Compound  Symmetry  Method  Result
BaCa2InO4F  I4/mcm  SevenNet-0 (machine-learned potential)  volume 15.3 Å³/atom
Al5N2P2Sb  R3m  SevenNet-0 (machine-learned potential)  compression modulus 77 GPa